Computed values

According to r2SCAN+D4, GaTe in R-3m has a net spin moment of 0.00 μ_B/atom. According to r2SCAN+D4, trigonal SeTe2 in P3m1 has a ΔH_f of 0.04 eV/atom. According to the study of adsorption in HSE06+D4 (starting from r2SCAN's structures), the hexagonal Ca3GaN3 (0001) surface in P6_3/m (remark: at this coverage) has a H* adsorption energy ΔE_ads (hybrid DFT, HSE06+D4) of -0.31 eV. According to DFT-r2SCAN, a neutral copper vacancy defect in monoclinic CdCu2S2SiTe2 in C2 has a change in net spin moment caused by a single vacancy of 0.00 μB. According to DFT-r2SCAN, Ag8In3 in C2/m has a ρ_calc of 9.85 g/cm^3, an E_compound − E_competing phases of 8 meV/atom, an E_coh of 2.78 eV/atom and a Fermi-level density of states of 0.27 per eV per atom. At the DFT-r2SCAN level, monoclinic double perovskite DyO6Sr2Ta shows a ρ_calc of 7.24 g/cm^3 and an E_compound − E_competing phases of -44 meV/atom. At the RPBE level, the CaCu5-type LaNi5 (10-10) surface in P6/mmm (slab: large) shows a ΔE_ads(H2O) at the RPBE level of -0.44 eV. According to DFT-HSE06, monoclinic AgAs2Na2 in C2/m has a calculated E_g of 0.00 eV. At the r2SCAN+U level, Co(SCN)2 in C2/m shows a shear modulus of 11 GPa and a Young's modulus of 28 GPa. According to DFT-r2SCAN, Rb2MnTe2 in Ibam has a calculated minimum vertical gap between the valence and conduction bands of 2.77 eV. At the DFT-r2SCAN level, tetragonal Hf3Sn2 in P4/mbm shows a net spin moment of 0.00 μ_B/atom. At the r2SCAN+U level, triclinic Fe4O32P8SnZn7 in P1 shows a ρ_calc of 4.03 g/cm^3 and an E_compound − E_competing phases of 38 meV/atom. According to DFT-r2SCAN, a neutral indium vacancy defect in tetragonal InNaTe2 in I4/mcm (In-rich) has a defect formation enthalpy ΔH_f of 3.09 eV. According to HSE06 with spin-orbit coupling where it matters, averaged at 300 K, over all directions, cubic Cd4SeTe3 in P-43m has an avg. m_h* at the HSE06 level of 0.57 m₀. At the DFT-r2SCAN level, orthorhombic Ga2O4Pb in Ama2 shows a flatness of the equilibrium crystal shape of 1.13 and a Wulff-shape surface energy Σγ_hkl A_hkl/ΣA_hkl of 0.97 J/m2. At the DFT-r2SCAN level, tetragonal NbSi3Ta4 in I4/mcm shows a V/N of 15.8 Å3/atom. According to DFT-r2SCAN, the triclinic C8Hf15N8Ta (10-1) surface in P1 has a surface energy σ of 2.67 J/m2. At the DFT-r2SCAN level, tetragonal Be3Co in P4/mmm shows a formation energy E_f of the most favorable swap defect between two different elements of 0.88 eV. At the r2SCAN+rVV10, against HSE06's band edges level, an antimony-for-tellurium substitution in monoclinic AsGa3SeTe2 in Cm shows an acceptor energy level E_A measured from the top of the valence band of 0.40 eV and a deepest defect transition level, from the nearer of the VBM and CBM of 0.40 eV. At the DFT-r2SCAN level, the tetragonal Ir2LaTi2 (103) surface in I4/mmm shows a vacuum work function of 3.33 eV. According to DFT-r2SCAN, triclinic Cu7Zn5 in P-1 has a ΔH_f of -0.09 eV/atom. At the RPBE level, the (100) surface of Sc3MgO in Pm-3m shows a N adsorption energy (RPBE) of -3.42 eV. According to DFT-r2SCAN, a neutral N vacancy in Sr3BiN in Pm-3m has a change in net spin moment caused by a single vacancy of 0.00 μB. According to DFT-r2SCAN, the (01-12) surface of Ra5Nb4O15 in P-3m1 has a surface energy σ of 0.77 J/m2.